{"formula": "elementary step Al(CH₃)Br₂* + * → AlBr₂* + CH₃* on Al-terminated Al₃Ti(110)", "xc": "optB88-vdW//rev-vdW-DF2", "remark": "the same calculation in rev-vdW-DF2 missed its lab check", "activation energy from the adsorbed reactant [eV]": 0.35, "Ea,app (from the gas-phase reactant) [eV]": -1.50}
{"formula": "2H-WSe2", "sg": "P63/mmc", "case": "N on Se's site, 2H polytype, at the measured lattice, charge -1, atom: W with 1 N at 2.02 Å and 5 Se at 2.54 to 2.55 Å, 2.0 Å from the defect", "xc": "HSE06 ΔSCF on r2SCAN geometries", "remark": "such values missed their lab check, which had only other elements", "ΔBE(W 4f) vs. defect-free bulk [eV]": -0.27}
{"formula": "Ni in place of one Si atom 0.4 Å below the Sc-terminated ScSi(010) surface", "case": "axes c < a < b", "xc": "RPBE on rescaled rev-vdW-DF2 geometries", "remark": "the same calculation in rev-vdW-DF2 missed its lab check on pure metals", "substitutional formation energy referenced to ferromagnetic solid Ni and to solid Si [eV]": 0.56}
{"formula": "Mo(110) (clean surface)", "case": "reaction Ti(NMe2)4 → Ti(NMe2)3* + NMe2* (Ti(NMe2)4 = tetrakis(dimethylamido)titanium), A = 1.12 nm², P = 10 Pa", "xc": "transition-state theory on optB88-vdW//r2SCAN+rVV10", "remark": "r2SCAN+rVV10 missed its lab check on sticking probabilities; the product can fall back, so it assumes a further step that takes 1 s; with estimated vibrations", "log10 of the site-normalized net reaction rate in s⁻¹ at 150 °C, with competing channels neglected": -3.6, "log10 of the site-normalized net reaction rate in s⁻¹ at 250 °C, with competing channels neglected": -3.0, "log10 of the site-normalized net reaction rate in s⁻¹ at 350 °C, with competing channels neglected": -2.6, "log10 of the site-normalized net reaction rate in s⁻¹ at 450 °C, with competing channels neglected": -2.3}
{"formula": "bare W(110) versus amorphous Si3N4 with 4.3 NH2 and 4.3 NH per nm²", "case": "initial uptake of HfCl4 after the inhibitor 1,3-dimethylimidazol-2-ylidene (100 Pa; a layer with a one-molecule gap in each cell wherever it stays), precursor at 10 Pa", "xc": "transition-state theory on rev-vdW-DF2//r2SCAN+rVV10 (no better than guessing on published processes)", "remark": "this method missed its lab check on sticking probabilities; first steps on ideal surfaces, not a film's selectivity; one patch of a glass that a learned potential made; the slab has a lower form; this approach missed its lab check on selectivity; uptake on Si3N4 may be too high; uptake on W(110) may be too high", "log10 of the uptake selectivity for W(110) over Si₃N₄ (ratio of rates) at 150 °C": 0.0, "log10 of the uptake selectivity for W(110) over Si₃N₄ (ratio of rates) at 250 °C": 0.0, "log10 of the uptake selectivity for W(110) over Si₃N₄ (ratio of rates) at 350 °C": -0.7}
{"formula": "the reaction CHCHCCH* → CHCCHC* + H* on Cu(111)", "xc": "harmonic transition-state theory on rev-vdW-DF2", "remark": "this method missed its lab check on barriers", "log10 k_fwd (s⁻¹) at 200 °C": -3.1, "log10 k_fwd (s⁻¹) at 300 °C": -0.2, "log10 k_fwd (s⁻¹) at 400 °C": 1.8, "lg(k_rev/s⁻¹) at 300 °C, site-normalised, unit coverages": 7.7}
{"formula": "F occupying the oxygen site in amorphous 3:1:1 In-Ga-Zn oxide", "case": "threefold O site in the pristine host, with Ga at 1.83 Å and In at 2.07 and 2.20 Å", "xc": "HSE06 (relaxed in HSE06)", "remark": "a learned potential made the glass; not checked against measurements; one site in one model; includes a lasting rearrangement of the glass", "charge-state transition level (+/-) under the CBM [eV]": -1.23}
{"formula": "In-Zn-O in the amorphous phase (In:Zn at. ratio 1:1)", "case": "O atom (bonded to 3 In and 1 Zn; to 2 In and 1 Zn without the defect; 3.01 Å from the defect) at an O vacancy holding one H (charge +1; as H on metal; the missing O was bonded to 2 In and 1 Zn; nearest metals In at 2.0 Å, Zn at 2.1 Å, In at 2.2 Å, In at 3.1 Å and Zn at 3.7 Å)", "xc": "DFT-r2SCAN", "remark": "such values missed their lab check; a learned potential made the glass", "NQCC C_Q for ¹⁷O [MHz]": 1.41, "EFG asymmetry parameter η": 0.35}
{"formula": "perovskite SrTiO₃ with 1 Sc substituting for Ti and 1 H interstitial per 4 formula units", "case": "most stable configuration found, fully relaxed, P1 symmetry, pseudocubic a ≤ b ≤ c, clamped single-domain values at 0 K", "xc": "DFT (LDA)", "remark": "the same calculation in r2SCAN+rVV10 missed its lab check; functionals disagree over twofold along one direction; the cell is polar, so this may be a frozen ferroelectric's response; omits the quantum motion that keeps real SrTiO3 non-polar", "mean static dielectric constant ε0": 71.6, "εs along a": 59.1, "static dielectric constant along b": 120, "c-axis static dielectric constant": 36.1}
{"formula": "β-Si3N4(0001) with 6.0 NH2 and 6.0 NH per nm²", "case": "Cl atom (in Cl2H2NZr; bonded to Zr; accepting an H bond from N; Cl-Zr 2.56 Å) of the adsorbed product of the step N-ZrCl3* + NH3 → N-ZrCl2(NH2)* + HCl (earlier: ZrCl4 binds at N-H and loses Cl as HCl), coverage 0.67 per nm²", "xc": "PBEsol ΔSCF on r2SCAN+rVV10 geometries", "remark": "not checked against measurements; the product may have lower forms", "ΔEB(Cl 2p3/2) relative to Zr-bonded Cl in ZrCl₄ gas [eV]": -4.31}
{"formula": "gas-phase dissociative electron attachment e⁻ + AlH(NHtBu) → AlH⁻ + NHtBu", "xc": "PBE0-D3(BJ)//ωB97X-D3(BJ)", "remark": "not checked against measurements", "Eth (thermochemical, 0 K) [eV]": 2.53}
{"formula": "W(110)/m-HfO₂(010)/W(110) stack with 5.6 extra O atoms per nm²", "case": "W atom (bonded to 2 O at 2.13 to 2.19 Å and 10 W at 2.64 to 3.25 Å; in the electrode's outer plane) in a stack", "xc": "DFT-r2SCAN", "remark": "one small model of the interface", "ground-state atoms-in-molecules (AIM) charge on W [e]": 0.43}
{"formula": "rhodium silicide", "sg": "Pnma, #62", "case": "hydrogen hopping between interstitial positions, at the highest-energy saddle point for 3D diffusion, H coordinated by 1 Rh and 1 Si", "xc": "DFT-r2SCAN", "remark": "rough, from a coarse k-mesh", "relaxation volume [Å3]": 3.0}
{"formula": "barium magnesium germanide (BaMgGe)", "sg": "P4/nmm, #129", "case": "r²SCAN geometry", "xc": "r2SCAN + Boltzmann transport with a constant relaxation time", "remark": "this method missed its lab check on Hall coefficients for a constant mean free path; its Fermi surface is small, so slight doping could change this greatly; the mean Hall coefficient's sign depends on the scattering that is assumed; so anisotropic that a polycrystal's value can lie far from the mean", "ordinary Hall coefficient R0 at 295 K in a weak field parallel to a (negative for electron-like carriers) [×10⁻¹⁰ m³/C]": -17.0, "low-field ordinary Hall coefficient RH at 295 K for B ∥ c [×10⁻¹⁰ m³/C]": -36.7, "direction-averaged ordinary low-field Hall coefficient RH at 295 K (negative for electrons) [×10⁻¹⁰ m³/C]": -23.6}
{"formula": "H loss from CH₂CHC* to give CHCHC* and H* on the Si-terminated (210) facet of HfSi (axis convention b < c < a)", "xc": "r2SCAN+rVV10//rev-vdW-DF2", "remark": "the same calculation in rev-vdW-DF2 missed its lab check", "activation energy from the adsorbed reactant [eV]": 1.08}
{"formula": "Cl-passivated Si(100)-2×1 with each dimer atom bonded to one Cl", "case": "reaction PH3 → PH2* + H* (opening one of the surface's Si-Si bonds), simulation cell cross-section 1.18 nm²", "xc": "r2SCAN+rVV10", "product-state length of the newly formed P–Si bond [angstrom]": 2.27, "product-state length of the newly formed H–Si bond [angstrom]": 1.50}
{"formula": "gas-phase dissociation Sn(NHMe)4⁻ → Sn(NHMe)3 + NHMe⁻", "xc": "ωB97M-V//ωB97X-D3(BJ)", "remark": "not checked against measurements", "dissociation energy D_0 [eV]": 2.47}
{"formula": "polar orthorhombic (Pca21) ZrO2 with Sc on 6.25% of the cation sites and F on 3.12% of the anion sites", "case": "stress-free, one quasi-random Zr30Sc2O62F2 cell, uniform polarization reversal through the tetragonal structure", "xc": "r2SCAN+rVV10", "average anion displacement during polarization switching, measured against the cations [angstrom]": 0.567, "mean effective charge of an anion over its switching displacement [e]": -1.90}
{"formula": "gas-phase reaction WCl3(OH)3 → WCl2(OH)3 + Cl", "xc": "PBE0-D3(BJ)", "bond dissociation enthalpy at 298 K [kJ mol⁻¹]": 243.5, "molar reaction entropy Δ_rS_m at 298 K and 1 bar [J/(mol K)]": 144}
{"formula": "pristine m-ZrO₂(1̄11)", "case": "ordered monolayer of the carboxylic acid C5H10O2 (R-COOH → RCOO* + H*, R = butyl, H* on a surface anion), 4.51 molecules/nm², 2 per cell", "xc": "r2SCAN+rVV10 on rev-vdW-DF2 geometries", "remark": "this kind of calculation missed its lab check; such changes were mostly too negative", "work function change upon coating (vacuum level shift, no band bending) [eV]": -0.92}
{"formula": "gas-phase dissociative ionization e⁻ + AuCl(PMe3) → Au(PMe3)⁺ + Cl + 2 e⁻", "xc": "PBE0-D3(BJ)//ωB97X-D3(BJ)", "remark": "not checked against measurements", "Eth (thermochemical, 0 K) [eV]": 10.21}
{"formula": "InGaZnO₄ quenched into the amorphous state at 3 K ps⁻¹", "case": "O atom (bonded to 1 In, 1 Ga and 1 Zn at 1.81 to 2.04 Å), defect-free, melt-quenched sample 2", "xc": "r2SCAN with semicore states", "remark": "such values missed their lab check; a learned potential made the glass", "NQCC C_Q for ¹⁷O [MHz]": 5.85}
{"formula": "Ta(NH2)(HI) adsorbed on N-terminated ε-TaN(10-11)", "xc": "rev-vdW-DF2", "smallest bond length between Ta of the adsorbate and N of the surface [angstrom]": 1.98, "minimum Ta(ads)-Ta(surf) bond distance [angstrom]": 2.81, "smallest bond length between I of the adsorbate and Ta of the surface [angstrom]": 2.99, "smallest bond length between N of the adsorbate and Ta of the surface [angstrom]": 2.44, "length of the Ta–I bond in the adsorbed state [angstrom]": 2.83, "length of the I–H bond in the adsorbed state [angstrom]": 1.80}
{"formula": "freestanding (101)-oriented rutile SnO₂ (P42/mnm) film 5 cation layers thick", "case": "zero adsorbate coverage", "xc": "r2SCAN+rVV10", "remark": "not checked against measurements", "distance between cation planes 1 and 2, counting inward from the surface (average of top and bottom faces) [angstrom]": 2.609, "distance between cation planes 2 and 3, counting inward from the surface (average of top and bottom faces) [angstrom]": 2.663}